Simulation summary

Compound & Space group & System & Theory & Remark & Result & expt. \\
\hline
BaSr2F6 & P-62m & - & PBE0 & - & formation energy -4.0 eV/atom & - \\
S3O4Br6 & C2 & - & r²SCAN+D4 & - & volume 26 Å³/atom & - \\
Li3ScBr4Cl2 & C2 & - & DFT-r2SCAN & - & net magnetic moment 0.0 μB/atom & - \\
AgBiSn2Se4 & Cm & - & HSEsol & - & calculated band gap 0.4 eV & - \\
NiCoF6 & R-3 & - & r²SCAN+U & - & density 4.39 g/cm³; energy above competing phases 28 meV/atom & - \\
TaNi8 & I4/mmm & - & DFT-PBE & - & density 10.41 g/cm³; energy above competing phases -4 meV/atom; cohesive energy 5.30 eV/atom; states at Fermi level 1.28 per eV per atom & - \\
Tm2In & Cmmm & - & DFT-r2SCAN & 4f moments left out & net magnetic moment 0.0 μB/atom & - \\
Sr2CaBr6 & Pnnm & - & DFT-r2SCAN & - & net magnetic moment 0.0 μB/atom & - \\
Cs4RbCl5 & Cmcm & - & DFT-PBE & - & density 2.51 g/cm³; energy above competing phases 40 meV/atom; cohesive energy 3.04 eV/atom & - \\
Li4CrMn2P3 & Cmme & - & DFT-r2SCAN & - & largest atomic moment 3.77 μB; magnetisation 0.00 T & - \\
K4MoO4(SO4) & F222 & - & an optimally tuned hybrid with spin-orbit coupling & - & calculated band gap 8.2 eV & - \\
NaTlCl2 & Fd-3m & - & r²SCAN+rVV10 & - & net magnetic moment 0.0 μB/atom & - \\
BaAl2GeSe6 & P1 & - & HSEsol & - & calculated band gap 2.9 eV & - \\
Mo4CP3 & P63/mmc & - & DFT-r2SCAN & - & shear modulus 85 GPa; Young's modulus 227 GPa & - \\
Sr2MnOsO6 & C2/c & - & DFT-r2SCAN & - & largest atomic moment 3.14 μB; magnetisation 0.10 T; lead of parallel spins over the best other order -138 meV per magnetic atom & - \\
CaEu2H6 & P-62m & - & r²SCAN+rVV10 & - & largest atomic moment 6.58 μB; magnetisation 1.44 T; lead of parallel spins over the best other order 3 meV per magnetic atom & - \\
Ba4FeTaO8 & Cmmm & - & r²SCAN+U & - & net magnetic moment 0.0 μB/atom & - \\
CrTiO4 & P2/c & - & DFT-PBE & - & density 4.08 g/cm³; cohesive energy 6.06 eV/atom; states at Fermi level 0.16 per eV per atom & - \\
LiCrVF6 & P-31c & - & r²SCAN+rVV10 & - & density 3.96 g/cm³; energy above competing phases 13 meV/atom; cohesive energy 4.88 eV/atom & - \\
BaCoO3 & Pm-3m & - & r²SCAN+U & - & density 6.62 g/cm³; energy above competing phases 175 meV/atom; states at Fermi level 0.36 per eV per atom & BaCoO3 (BaNiO3 type, P63/mmc): density = 6.1 g/cm³ \\
TlTe2 & Pmmm & - & r²SCAN+rVV10 & - & volume 34 Å³/atom & - \\
Re3B & C2/m & no spin & DFT-r2SCAN & - & bulk modulus 382 GPa & Re3B (Cmcm): bulk modulus = 409 GPa (high-pressure X-ray diffraction) \\
CuNiBr4 & Pc & - & r²SCAN+U+rVV10 & - & lead of parallel spins over the best other order -3 meV per magnetic atom & - \\
BiBO2F2 & P3121 & - & DFT-PBE & - & formation energy -2.1 eV/atom & - \\
GeSbAsTe & R3m & - & vdW-DF3-opt2 & - & net magnetic moment 0.0 μB/atom & - \\
Cs2MgSi4 & I222 & - & DFT-r2SCAN & - & net magnetic moment 0.0 μB/atom & - \\
K2Mn3FeAs4 & P42/mcm & - & DFT-r2SCAN & - & volume 23 Å³/atom & - \\
LiBiTe2 & P-3m1 & - & rev-vdW-DF2 & - & volume 29 Å³/atom & - \\
CsKPtP2 & Pmma & - & DFT-r2SCAN & - & formation energy -0.6 eV/atom & - \\
Ce2C3 & I-43d & - & DFT-PBE & - & density 7.06 g/cm³; energy above competing phases -71 meV/atom; cohesive energy 6.72 eV/atom; states at Fermi level 0.95 per eV per atom & density = 6.9 g/cm³ \\
SrAg3(PO4)2 & C2/m & - & DFT-r2SCAN & - & formation energy -1.9 eV/atom & - \\
Ti2Cd7B2 & P-6m2 & - & DFT-r2SCAN & - & volume 17 Å³/atom & - \\